* RuCo3Si8 [Cmmm, no. 65]: PET-OMat-S (machine-learned potential) bulk modulus 167 GPa
* TiCoBi [F-43m, no. 216]: DFT-r2SCAN electron effective mass 1.95 m_e
* Ge2ZrHfO6 [Amm2]: WC calculated smallest direct gap 2.980 eV
* Cd4TeS3 [P-43m]: DFT-PBEsol (remark: without LO-TO splitting) highest zone-center phonon 265 cm-1
* TaNbAl6 [Cmmm], -2.25% biaxial strain in the (010) plane, other dimensions held: MACE-MPA-0 (machine-learned potential) lowest optical phonon at the zone centre (negative if imaginary) 142.5 cm⁻¹
* MgZnO2 [Cm, no. 8], (010) plane strained biaxially by +1%: DFT-PBEsol lattice constant a 17.03 Å, lattice constant b 3.233 Å, lattice constant c 5.211 Å, density 4.226 g/cm³, mean distance to the nearest neighbour 1.974 Å, shortest distance from O to its first shell of neighbours 1.965 Å
* Mg2Al5 [I4/mmm, no. 139], -1.2% [110] uniaxial strain: DFT-PBEsol density of states within about 0.2 eV of the Fermi level 0.387 states/eV per atom, energy relative to the unstrained cell 0.336 meV/atom, uniaxial stress, positive in tension -0.904 GPa
* AgSbBr4, two-dimensional crystal: AM05 electron affinity 4.5 eV